Crystal; Space group; System; Theory; Result
Mg₂ZnN₂; No. 139; uniaxial [100] strain of +1%; GGA-PBEsol; "total energy per atom referenced to zero strain 0.829 meV atom⁻¹; axial stress under uniaxial loading (tensile positive) 2.338 GPa"
MgCu₄Tl; No. 216; -; PET-OMat-S (machine-learned potential); cell volume per atom 15 Å^3/atom